Calculated properties

With DFT (PBE), we obtain for ordered Ge1.5Si1.5N4 in R3 a volumetric mass density of 4.613 g/cc, an average nearest-neighbour interatomic distance of 1.774 Å, a lattice parameter a of 9.440 Å, a lattice constant c of 5.796 Å and a ⟨d_NN⟩ (Ge site, 4-fold coordination) of 1.849 Å.
Calculations on NiRuV2Si2 in R3m with DFT (PBEsol) yield a volumetric mass density of 6.214 g/cc, an average nearest-neighbour interatomic distance of 2.369 Å, a lattice parameter a of 3.908 Å, a lattice constant c of 19.26 Å and a ⟨d_NN⟩ (Ru site, 8-fold coordination) of 2.421 Å.
Calculations on Sn2CaPbO6 in P4/mmm with DFT (PBE) yield a volumetric mass density of 7.029 g/cc, an average nearest-neighbour interatomic distance of 2.207 Å, a lattice parameter a of 4.093 Å, a lattice constant c of 8.189 Å and a ⟨d_NN⟩ (Sn site, 6-fold coordination) of 2.047 Å.
With DFT (PBEsol), we obtain for Rb2O6IBr in Cm a volumetric mass density of 4.428 g/cc, a lattice parameter a of 6.375 Å, a cell length b of 6.218 Å, a lattice constant c of 8.971 Å, a lattice parameter β (conventional cell) of 92.06 deg and a ⟨d_NN⟩ (Rb site, 12-fold coordination) of 3.185 Å.
With DFT (PBEsol), we obtain for TaNbW2 in Pm a volumetric mass density of 16.17 g/cc and an average nearest-neighbour interatomic distance of 2.753 Å.
With DFT (PBEsol), we obtain for AlNiLa2O6 in P4/mmm a volumetric mass density of 7.082 g/cc, an average nearest-neighbour interatomic distance of 2.035 Å, a lattice parameter a of 3.789 Å, a lattice constant c of 7.503 Å and a ⟨d_NN⟩ (Ni site, 6-fold coordination) of 1.886 Å.
With DFT-LDA, we obtain for InYAg2Se4 in I-4 a volumetric mass density of 5.576 g/cc, an average nearest-neighbour interatomic distance of 2.594 Å, a lattice parameter a of 5.963 Å, a lattice constant c of 12.32 Å and a ⟨d_NN⟩ (Se site, 4-fold coordination) of 2.612 Å.
Calculations on HfCo6Ge6 in P6/mmm with DFT (PBE) yield a volumetric mass density of 9.322 g/cc, an average nearest-neighbour interatomic distance of 2.456 Å, a lattice parameter a of 5.058 Å, a lattice constant c of 7.782 Å and a ⟨d_NN⟩ (Hf site, 20-fold coordination) of 3.053 Å.
With DFT (PBEsol), we obtain for B20 nickel monosilicide in P213 a volumetric mass density of 6.462 g/cc, an average nearest-neighbour interatomic distance of 2.342 Å, a lattice parameter a of 4.468 Å and a ⟨d_NN⟩ (Ni site, 13-fold coordination) of 2.559 Å. In experiments on NiSi (B31 (MnP type), Pnma), the density is 5.86 g/cm³.
With DFT (PBEsol), we obtain for CuInH2O2 in C2 a volumetric mass density of 5.169 g/cc, an average nearest-neighbour interatomic distance of 1.368 Å, a lattice parameter a of 8.339 Å, a cell length b of 5.724 Å, a lattice constant c of 2.859 Å and a lattice parameter β (conventional cell) of 90.68 deg.
With DFT (PBEsol), we obtain for TiSiC2 in Ima2 a volumetric mass density of 3.578 g/cc, an average nearest-neighbour interatomic distance of 1.926 Å, a lattice parameter a of 6.378 Å, a cell length b of 6.508 Å and a lattice constant c of 8.942 Å.
With DFT (PBEsol), we obtain for AlAu4Ag in P-6m2 a volumetric mass density of 15.13 g/cc, an average nearest-neighbour interatomic distance of 2.684 Å, a lattice parameter a of 4.570 Å, a lattice constant c of 5.599 Å and a ⟨d_NN⟩ (Al site, 11-fold coordination) of 2.854 Å.
With DFT (PBE), we obtain for PdVSi in P-62m (remark: not the ground state) a volumetric mass density of 7.194 g/cc, an average nearest-neighbour interatomic distance of 2.464 Å, a lattice parameter a of 6.281 Å, a lattice constant c of 3.759 Å and a ⟨d_NN⟩ (Pd site, 4-fold coordination) of 2.424 Å.
Calculations on Ca3ZnF8 in Cmmm with DFT (PBE) yield a volumetric mass density of 3.551 g/cc, an average nearest-neighbour interatomic distance of 2.285 Å, a lattice parameter a of 7.587 Å, a cell length b of 10.81 Å, a lattice constant c of 3.849 Å and a ⟨d_NN⟩ (Zn site, 8-fold coordination) of 2.268 Å.
Calculations on CuSrF3 in P2/m with DFT (PBE) yield a volumetric mass density of 3.212 g/cc, an average nearest-neighbour interatomic distance of 2.043 Å, a lattice parameter a of 4.672 Å, a cell length b of 3.987 Å, a lattice constant c of 6.071 Å and a lattice parameter β (conventional cell) of 107.9 deg.
With rVV10, we obtain for rhenium ditelluride in Pa-3 a volumetric mass density of 9.993 g/cc, an average nearest-neighbour interatomic distance of 2.741 Å, a lattice parameter a of 6.645 Å and a shortest Re–X distance (X any atom) of 2.741 Å. Measurements on ReTe2 (orthorhombic, Pbca) find a density of 9.712 g/cm³ (calculated from lattice constants).